Computed values

## In<sub>4</sub>Sb<sub>3</sub>N [P-43m]
r2SCAN meta-GGA results
formation energy: 0.01 eV per atom

## Ba<sub>3</sub>Al<sub>2</sub>P<sub>4</sub> [Pnma]
r²SCAN+rVV10 results
formation energy: -1.19 eV per atom

## RbBi<sub>4</sub>Se<sub>7</sub> [C2/m]
r²SCAN+rVV10 results
formation energy: -0.57 eV per atom

## AgCu<sub>3</sub>Al<sub>4</sub>Se<sub>8</sub> [P1]
r²SCAN+rVV10 results
formation energy: -0.72 eV per atom

## La<sub>3</sub>Te<sub>2</sub>S [P-3m1]
DFT-LDA results
formation energy: -1.82 eV per atom

## Cu<sub>2</sub>ZnSiTe<sub>3</sub>S [P1]
r2SCAN meta-GGA results
formation energy: -0.31 eV per atom

## Ba<sub>2</sub>Fe<sub>2</sub>Ge<sub>2</sub>N [C2/m]
r2SCAN meta-GGA results
formation energy: -0.51 eV per atom

## BaCdOTe [P6<sub>3</sub>mc]
HSE06+D3 results
formation energy: -1.69 eV per atom